First-principles data

Q: What does r²SCAN+rVV10 give for tetragonal Bi2SbO2S2F (space group I4mm, no. 107)?
A: The magnetization M is 0.0 μ_B/atom.